DFT results

Crystal  Space group  System  Theory  Remark  Result
bixbyite In₂O₃  Ia3̄, #206  ruthenium-for-indium substitution (RuIn), S₆ In site, charge state +2, 3 unpaired electrons, phonon scattering by free carriers neglected  r2SCAN + T-matrix and Boltzmann transport  this method missed its lab check on dopants that give free carriers; the defect's scattering is probably a little low; leaves out scattering by the defect's spin or reorientation; the change in the bonds probably reaches beyond the atoms calculated  phonon thermal conductivity at 300 K and a defect density of 1 × 10¹⁷ cm⁻³ 13.4 W/(m·K); κ_lat(300 K) at a defect concentration of 1×10¹⁸ cm⁻³ 13.4 W/(m·K); lattice thermal conductivity κ_l (300 K, 1e19 defects/cm³) 13.3 W/(m·K); lattice thermal conductivity at 300 K for a defect concentration of 1 × 10²⁰ cm⁻³ 12.4 W/(m·K); κ_L at 300 K with 1 × 10²¹ defects/cm³ 9.00 W/(m·K)
ZnInGaO₄  R3m, #160  vanadium-for-zinc substitution, ordered cell, q = +1, 2 unpaired spins, no phonon-electron scattering, n_def = 1e20 cm⁻³, isotropic average  HSE06 (partly with r2SCAN force constants) + T-matrix and Boltzmann transport  the same calculation in r2SCAN missed its lab check on dopants that give free carriers; leaves out scattering by the defect's spin or reorientation; the real, disordered material conducts heat much less well  lattice thermal conductivity κ_L at 300 K in the mass-only approximation for defect scattering 24.4 W/(m·K)
alpha-GaN  -  sodium interstitial (Naᵢ), defect charge +1, concentration 1e20 cm⁻³, carrier-phonon scattering not included  PBEsol (partly with r2SCAN force constants) + T-matrix and Boltzmann transport  the same calculation in r2SCAN missed its lab check on dopants that give free carriers; the defect's scattering is probably a little low  phonon thermal conductivity normal to the c-axis at 300 K 137 W/(m·K); κ_L ∥ c at 300 K 130 W/(m·K)
zinc blende BP  F4̄3m, #216  nickel-for-boron substitution (NiB), defect charge +1, concentration 1e20 cm⁻³, carrier-phonon scattering not included  r2SCAN + T-matrix and Boltzmann transport  this method missed its lab check on dopants that give free carriers; rough, as its electronic state depends on the k-points  lattice thermal conductivity κ_L at 300 K in the mass-only approximation for defect scattering 196 W/(m·K); lattice thermal conductivity at 300 K with defect scattering from force-constant changes only 124 W/(m·K)
monoclinic Ga₂O₃  -  gold-for-gallium substitution (AuGa), octahedral Ga site, neutral charge state, directionally averaged  HSE06 (partly with r2SCAN force constants) + T-matrix and Boltzmann transport  the same calculation in r2SCAN missed its lab check  phonon thermal conductivity at 300 K and a defect density of 1 × 10¹⁷ cm⁻³ 16.2 W/(m·K); κ_lat(300 K) at a defect concentration of 1×10¹⁸ cm⁻³ 16.2 W/(m·K); lattice thermal conductivity κ_l (300 K, 1e19 defects/cm³) 15.8 W/(m·K); lattice thermal conductivity at 300 K for a defect concentration of 1 × 10²⁰ cm⁻³ 13.3 W/(m·K); κ_L at 300 K with 1 × 10²¹ defects/cm³ 7.39 W/(m·K)
B3 AlSb  -  titanium-for-aluminum substitution (TiAl), defect charge -1, spin moment 2 μ_B, phonon-electron scattering not included  r2SCAN + T-matrix and Boltzmann transport  this method missed its lab check on dopants that give free carriers; the defect's scattering is probably a little low; leaves out scattering by the defect's spin or reorientation  phonon thermal conductivity at 300 K and a defect density of 1 × 10¹⁷ cm⁻³ 62.7 W/(m·K); κ_lat(300 K) at a defect concentration of 1×10¹⁸ cm⁻³ 61.7 W/(m·K); lattice thermal conductivity κ_l (300 K, 1e19 defects/cm³) 53.9 W/(m·K); lattice thermal conductivity at 300 K for a defect concentration of 1 × 10²⁰ cm⁻³ 30.9 W/(m·K); κ_L at 300 K with 1 × 10²¹ defects/cm³ 11.5 W/(m·K)
cubic GaAs  -  tin-for-arsenic substitution (SnAs), q = +1, S = 2/2, without phonon–carrier scattering, n_def = 1×10²⁰ cm⁻³  r2SCAN + T-matrix and Boltzmann transport  this method missed its lab check on dopants that give free carriers; leaves out scattering by the defect's spin or reorientation; rough, as its electronic state depends on the k-points; sensitive to a small gap between the defect's levels  lattice thermal conductivity κ_L at 300 K in the mass-only approximation for defect scattering 37.9 W/(m·K)
α-Ge  -  substitutional sodium atom (NaGe), relaxed off-site Na, interstitial–vacancy-like configuration, defect charge -3, excluding scattering by free electrons and holes  PBEsol (partly with r2SCAN force constants) + T-matrix and Boltzmann transport  the same calculation in r2SCAN missed its lab check on dopants that give free carriers; rough, as it's largely extrapolated to long waves; from a small supercell, whose images affect the defect strongly; the host's gap nearly or wholly closes in this functional; rough, as an atom is too loosely held to be harmonic; sensitive to a small gap between the defect's levels  κ_L at 300 K with 1 × 10²¹ defects/cm³ 6.47 W/(m·K)